First-principles data

densified glassy SiO₂, reaction Si-O + H2 → Si-H + H-O of one molecule with one Si-O bond, at one 1.65 Å bond picked for a low transition state, with the attacked Si bonded to 4 O, and the leaving O to 2 Si at an angle of 123° to the bond; r2SCAN+rVV10 (remark: this method missed its lab check on reaction energies; the glass is a bond-switching model); reaction energy ΔE referenced to the isolated molecule and the bare glass, negative if favorable: 0.29 eV
O vacancy near the interface of amorphous Al₂O₃ on one-layer MoS₂, 4.8 Å into the amorphous Al2O3 from interface 2, at a site bonded to 3 Al; TASK (remark: one site in one model; one charge is only metastable; a lower structure may be missing; the same calculation in HSE06 missed its lab check); Fermi level at the +2/+1 charge-state crossover, relative to the monolayer MoS₂ VBM: 3.32 eV
B diffusion along the Σ9 (221)[11̄0] symmetric tilt grain boundary in bcc W; RPBE (remark: the same calculation in r2SCAN missed its lab check); total activation energy for diffusion along [11̄0]: 1.24 eV; total activation energy for diffusion along [114̄]: 2.25 eV; activation energy in the easiest direction minus the bulk value: -0.33 eV; lowest grain-boundary diffusion activation energy relative to bulk, including the segregation energy: -3.55 eV
hydroxylated monoclinic ZrO₂(001) with 7.5 μ-OH per nm², after adsorbing 5.6 HCl/nm², reaction HCl(g) → HCl(surface, split or whole), 1.07 nm² cell; rev-vdW-DF2//r2SCAN+rVV10 (remark: not checked against measurements; a rebuilt layer, which a real surface needn't reach); coverage-averaged reaction energy, 0 → this coverage: -1.05 eV; coverage-averaged reaction energy, 3.7 nm⁻² → this coverage: -0.60 eV
a bilayer of MoSSe (Se-Mo-S from the bottom) on MoSSe (S-Mo-Se from the bottom) in AbA BcB stacking, at +4% biaxial strain, sites lettered from the bottom, anions in capitals; rev-vdW-DF2 (remark: not checked against measurements); electrostatic potential difference (vacuum above minus vacuum below): -55.8 mV; in-plane rigid-layer mode frequency: 20.1 1/cm; out-of-plane rigid-layer mode frequency: 32.9 1/cm; K-point splitting of the top two valence bands: 64 meV; average electrostatic potential at the top-layer atoms relative to the bottom-layer atoms: -53.8 mV
amorphous Al₂O₃ bearing 7.2 fluorine atoms per square nanometer, Cl atom (bonded to Al of the surface) of reacted SiHCl3 (split into Cl2HSi (on O) and Cl (on Al)), coverage 0.90 per nm²; r2SCAN on r2SCAN+rVV10 geometries (remark: one small patch, and a learned potential made the glass; the surface is metastable, as it has a lower form; other products may be lower); Cl Bader charge (ground state): -0.79 e; net Bader charge of the core-ionized chlorine atom, core-hole charge included: 0.04 e; Bader electrons gained by the adsorbate upon core-hole creation (overestimates the charge transfer): 0.15
orthorhombic MgZnO₂ (Pmc2₁), cerium at the magnesium position, an ordered alloy; HSE06 (remark: not checked against measurements); luminescence band width at 300 K for capture of an electron by the defect with charge +2: 0.73 eV
BN (F-43m), Co on B's site, charge 0, spin 1, about Cs symmetry, nucleus: B with 4 N at 1.51 to 1.57 Å, 2.63 Å from the atom with the most spin; HSE06; CQ(¹¹B): 0.24 MHz; η: 0.77; N↑ − N↓ in the atom's Voronoi cell: 0.008 electrons; site-projected net spin of s character (PAW sphere): 0.001 electrons; p-projected spin magnetization within the atom's PAW sphere: 0.001 electrons
one Cr adatom on free-standing monolayer 1H-MoS₂ with two S vacancies, one per face at the closest possible separation, under 2% biaxial tensile strain; r2SCAN+rVV10 (remark: this method missed its lab check); binding strength at the deepest site, measured from the isolated atom (positive if bound): 2.85 eV; most favorable site energy measured from bulk chromium: 0.89 eV; energy change from an adatom on the pristine sheet to the most stable site: -1.34 eV
beta-Si3N4 (P63/m), C on Si's site next to Ti on Si's site, net spin 0 μB at charge 0 and 1 μB at charge -1, in a metastable form at charge 0; DD-r2SCAN (remark: such values missed their lab check); vertical photoluminescence energy for electron capture at charge 0: 2.74 eV; vertical electron photoionization energy of the defect in charge state -1: 4.24 eV; Eem for hole capture at q = -1 (vertical, if radiative): 2.71 eV; E_abs for hole photoemission to the valence band from q = 0 (vertical): 4.21 eV
the reaction SiHCl3* → SiHCl2* + Cl* on Si-terminated NbSi2(10-12) precovered with 16.3 F per nm², 1.53 nm² cell; RPBE//rev-vdW-DF2 (remark: the surface itself rearranges; the layer rearranges into a higher form than its reference, and a lower one may exist; an adsorbed state may be short-lived; the layer has a lower arrangement that the search missed; the barrier may be too high, as the path starts above the reactants' lowest state; may include a further rebuilding of the surface); activation energy of the reverse reaction from the separately adsorbed products: 3.20 eV
H₃O⁺-assisted cleavage of the Ge–Si bond by HF in water for the Ge(SiH₃)₃-SiH₃ cluster model of SiGe, 3 further explicit waters, etchant at 1 mol/L, its parts already together, direct path with no adduct; r2SCAN-D4/SMD//B3LYP-D4 (remark: this method missed its lab check); reactant-complex free energy at 25 °C, referenced to the free reactants: 34.2 kJ/mol; ΔG(TS) vs. isolated reactants at 25 °C (Ge–F formation, Ge–Si scission, 3 H transfers): 194.0 kJ/mol; ΔG(separated reactants → product complex) at 25 °C: 45.7 kJ/mol